DFT results

amorphous HfO<sub>2</sub> with 6.7×10¹⁴ OH/cm², reaction HfCl4 → HfCl3* + Cl* at a full inhibitor layer of phenylphosphonic acid (bound by PhPO3H2 + OH* → PC6H5O3* + H* + H2O; 3.3 per nm²), less one molecule per cell,, cell footprint 1.19 nm² by optB88-vdW//r2SCAN+rVV10 (remark: not checked against measurements; one patch of a glass that a learned potential made) -> transition-state energy relative to the separated reactants -0.76 eV, activation barrier from the adsorbed state 0.89 eV, TS energy on the inhibited surface relative to that on the uninhibited surface, each at its best site 1.24 eV